First-principles data

With RPBE at r2SCAN's lattice, we obtain for the Si–Al complex (Si_Zr–Al_Zr) in monoclinic ZrO₂ (P2₁/c, no. 14) (q = -1, point group C1) a mean distance from Si to 4 O neighbours (for the defect's Si, 72-site cell, one k-point) of 1.671 Å and a mean distance from Al to 2 O neighbours (for the defect's Al, 72-site cell, one k-point) of 1.901 Å.